First-principles data

Compound & Space group & Case & Theory & Remark & Final-state energy for CH$_{4}$ dissociation onto adjacent sites (r2SCAN) [eV] \\
\hline
MgB$_{4}$ (100) surface & Pnma, No. 62 & - & DFT-r2SCAN & on (100), nearest to B and Mg & 1.33 \\
LiThB$_{4}$C$_{4}$ (001) surface & P4/mnc, No. 128 & - & DFT-r2SCAN & on (001), C next to Th, H to Li and Th & -0.88 \\
Lu$_{20}$Pa$_{3}$HfZrAl$_{15}$C$_{32}$ (001) surface & Cm, No. 8 & - & DFT-r2SCAN & on the ZrAl7 side of (001), C next to Zr, H to C & -0.28 \\
Na$_{18}$Ca$_{2}$Mg$_{20}$RhBi$_{19}$ (001) surface & P4, No. 75 & - & DFT-r2SCAN & on the Na side of (001), C next to Na and Rh, H to Rh & -0.73 \\
MgB$_{2}$C$_{2}$ (100) surface & Pbcn, No. 60 & - & DFT-r2SCAN & on (100), C next to Mg, H to C & -0.69 \\
Ti$_{5}$Re$_{3}$Ru (11-20) surface & P3m1, No. 156 & - & DFT-r2SCAN & on (11−20), C next to Ti, H to Re and Ti & -1.75 \\
CaUB$_{4}$C$_{4}$ (001) surface & P4/mnc, No. 128 & - & DFT-r2SCAN & on (001), next to Ca and U & -1.35 \\
La$_{4}$Ni$_{3}$IrAl$_{4}$ (101) surface & Pm, No. 6 & - & DFT-r2SCAN & on the LaNi side of (101), C next to La, H to Ni & -0.41 \\
Er3Ni7B2 & P63/mmc & (0001) surface & DFT-r2SCAN & on (0001), nearest to Ni & -1.17 \\
GaTa$_{4}$Te$_{8}$ (11-20) surface & R3m, No. 160 & - & DFT-r2SCAN & on (11−20), next to Ta & 0.17 \\
Rh$_{5}$Ru$_{2}$O$_{12}$ (001) surface & P-1, No. 2 & - & DFT-r2SCAN & on (001), next to Ru & 0.46 \\
Co$_{2}$Ni$_{5}$Ga$_{4}$Sb$_{4}$ (01-111) surface & R-3m, No. 166 & - & DFT-r2SCAN & on (0 1 −1 11), C next to Co, H to Co and Ni & 0.73 \\